{"compound": "W3PN2", "space_group": "P-62c", "method": "DFT-r2SCAN", "remark": "doubtful: the cell and its end members may not have kept one structure", "mixing energy relative to WN and WP in the P-6m2 structure [meV atom⁻¹]": 259.4}